DFT results

Compound & System & Functional & Remark & Result \\
\hline
Te-site-doped ZnTe (F-43m) with 5.6×10²⁰ Cl atoms per cm³ (3.12% of that sublattice) & neutral dopant repeated periodically, cell clamped at the dopant-free r2SCAN+rVV10 lattice, SO coupling ignored & HSE06 on r2SCAN geometries & not checked against measurements; its carriers are neither clearly free nor bound & shift of the valence band edge on doping (aligned at the host's cores) -0.075 eV; spectral weight kept by the valence band edge 95 %; share of the valence band edge on Cl 0.4 % \\
3C polytype of SiC (F-43m) in which magnesium substitutes for 1.56% of the carbon atoms (7.6×10²⁰ dopants per cm³) & neutral dopants in a periodic supercell, lattice constants fixed at the undoped r2SCAN values, 3m site symmetry, without SOC & LAK on r2SCAN geometries & not checked against measurements; another form is close in energy, and other methods may prefer it & shift of the valence band edge on doping (aligned at the host's cores) -0.066 eV; spectral weight kept by the valence band edge 87 %; share of the valence band edge on Mg 0.1 %; shift of the conduction band edge on doping (aligned at the host's cores) -0.013 eV; spectral weight kept by the conduction band edge 93 %; share of the conduction band edge on Mg 1.7 % \\
rutile GeO2 (P42/mnm) with a 6.25% Ta fraction on the Ge sublattice (2.2×10²¹ cm⁻³) & periodic neutral impurities, r2SCAN lattice of the undoped host, spin-orbit coupling neglected & r²SCAN & not checked against measurements; dopant states pin the Fermi level, so the carrier count is an estimate & shift of the valence band edge on doping (aligned at the host's cores) -0.049 eV; spectral weight kept by the valence band edge 99 %; share of the valence band edge on Ta 0.1 %; spin splitting of the valence band edge (minority minus majority) 0.000 eV; shift of the conduction band edge on doping (aligned at the host's cores) 0.258 eV; spectral weight kept by the conduction band edge 87 % \\
Tc-substituted 2H-WSe2 (P63/mmc, 4.17% of W replaced, N_Tc = 6.7×10²⁰ cm⁻³) & bulk, neutral dopants in a periodic supercell, pristine r2SCAN+rVV10 lattice constants, C2v site symmetry, SOC neglected & r2SCAN on r2SCAN+rVV10 geometries & not checked against measurements; another form is close in energy, and other methods may prefer it & shift of the valence band edge on doping (aligned at the host's cores) -0.041 eV; spectral weight kept by the valence band edge 94 %; share of the valence band edge on Tc 5.1 %; spin splitting of the valence band edge (minority minus majority) 0.046 eV; shift of the conduction band edge on doping (aligned at the host's cores) -0.021 eV; spectral weight kept by the conduction band edge 83 % \\